compound  case  functional  remark  coverage-induced change in adsorption energy from the clean surface (positive if weaker) [eV]
CH2 coadsorbed with EtCp on Mo(110) (EtCp preadsorbed at 2.3 nm⁻²)  A = 1.75 nm²  optB88-vdW//rev-vdW-DF2  the same calculation in rev-vdW-DF2 missed its lab check on clean surfaces; the clean surface's cell may differ in width  0.07